DFT results

Within r2SCAN+rVV10, a single adsorbed cobalt atom on (111)-oriented aluminum strained 3% in biaxial tension is found to have a shortest distance to an Al atom at the transition state of the lowest-barrier hop of 2.39 Å, a zTS − z_top(clean) for the lowest-barrier hop of 1.66 Å, a net Bader charge at the saddle point of the lowest-energy hopping path of -1.16 e and a magnitude of the adatom's Hirshfeld magnetic moment (spin only) at the easiest hop's transition state of 1.99 μ_B.